SnSi13 [No. 146], neutral Xe at an interstitial site, in the silicon-rich limit, using a cell of 42 atoms
functional: SevenNet-l3i5 (machine-learned potential)
defect formation energy: 6.47 eV

α-KHF2 [I4/mcm], (100) surface, 11.2 Å film
functional: DFT-LDA
calculated smallest valence-to-conduction band gap at the same k-point: 6.834 eV

beta-ditantalum nitride(10-10) slab, film thickness 18.2 Å
functional: DFT (r2SCAN)
remark: doubtful: it includes the strain energy of another functional's geometry
surface formation energy: 3.03 J/m²

ScBiFe2O6 [No. 146], Zr replacing Sc, 1 in every 4 substituted
functional: DFT (PBE)
remark: not the ground state
unit-cell parameter a: 5.455 Å
c: 14.42 Å
mean dopant–neighbour distance over the 6 closest atoms: 2.128 Å
relative change in volume per atom: 0.709 %

Si2CGe [No. 31]
functional: DFT (PBEsol)
unit-cell parameter a: 3.381 Å
cell length b: 7.146 Å
c: 4.867 Å
calculated density: 3.977 g/cm³
mean nearest-neighbor separation: 2.016 Å
minimum atomic pair distance r_min: 1.908 Å

ordered Zr0.5Ti0.5N [No. 123]
functional: DFT (PBEsol)
remark: doubtful: it includes the strain energy of another functional's geometry
ΔEf: -1.88 eV per atom

ordered K0.5Na0.5NbO3 [No. 146]
functional: DFT (PBE)
maximum phonon frequency at Γ (simulation cell): 883.0 cm-1
excess enthalpy over a mechanical mixture of R3c NaNbO3 and R3c KNbO3: 10.49 meV/atom

CoFe(010) slab [No. 11], film thickness 8.0 Å
functional: MACE-MPA-0 (machine-learned potential)
surface formation energy: 2.43 J/m²

Sn6TeSSe10, freestanding sheet
functional: DFT (PBEsol)
remark: doubtful
ionization energy: 5.81 eV

Pt3S2Se4 [No. 156], Cl replacing S (site 1 of 2), 1 in every 8 substituted
functional: rev-vdW-DF2
substitution energy E_sub: 0.38 eV

alpha-calcium
functional: WC
density of electronic states g(E) within roughly 0.2 eV on either side of the Fermi level: 1.285 states/eV per atom
average Fermi velocity: 3.601 10⁵ m/s

Ga2Al2As3P [Pm]
functional: r2SCAN+D3(BJ)
remark: doubtful: it includes the strain energy of another functional's geometry
ΔEf: -0.53 eV per atom